1. ordered ZrSe<sub>0.5</sub>S<sub>0.5</sub> [Pc]: r2SCAN meta-GGA excess enthalpy over a mechanical mixture of I41md ZrS and I41md ZrSe 24.79 meV per atom